Simulation summary

Formula, Space group, Case, Method, Theoretical widest gap near the Fermi level [eV], Theoretical gap between filled and empty levels [eV]
FeAlF6, P-31c, "neutral Al-on-Fe antisite, 48-atom cell", r2SCAN, 3.107, 3.107